Formula	Space group	Case	Method	Remark	Result
InTlRbCsTe2	Pm	-	GAM	-	me* 1.82 m_0
Hf3S5Te	P31m	-	r²SCAN+rVV10	-	directional harmonic mean hole mass ⟨1/mh*⟩⁻¹ 0.395 m_0
BeCaSi	F-43m	-	PET-MAD-S 1.6+D3(BJ) (machine-learned potential)	without LO-TO splitting	highest phonon wavenumber at q = 0 (without LO–TO splitting) 349 cm⁻¹
AgLiB2Te4	I-4	-	MACE-MPA-0 (machine-learned potential)	doubtful: it relaxed to a cell whose proportions differ from the given one's by over 8%	Hill-averaged shear modulus GH 4.45 GPa; VRH Young's modulus 12.82 GPa; C11 43.66 GPa; C12 26.13 GPa; C13 34.39 GPa; C33 38.00 GPa
Cs2CoCl4F2	I4/mmm	-	PET-OMat-S (machine-learned potential)	-	volume per atom 28.5 A^3/atom
YLaK2O4	P2/m	-	DD-RSH-CAM	-	computed band gap 6.84 eV
MoHfC2	R3m	-	r²SCAN+SOC	-	density of states within about 0.2 eV of the Fermi energy 0.066 states/eV per atom
InIrFeHf	F-43m	biaxially strained by -1.2% in the (110) plane	DFT (r2SCAN)	-	volume per atom 15.7 A^3/atom